Simulation summary

ZrSiO4 (space group I41/amd) | r²SCANh | cell parameter a: 6.608 angstrom | c-axis lattice parameter: 5.975 angstrom; vs measured: a = 6.58, c = 5.93 Å (zircon)
chalcopyrite GaAgTe2 | optB86b-vdW | cell parameter a: 6.361 angstrom | c-axis lattice parameter: 12.167 angstrom; vs measured: a = 6.301, c = 11.96 Å (chalcopyrite, 298 K)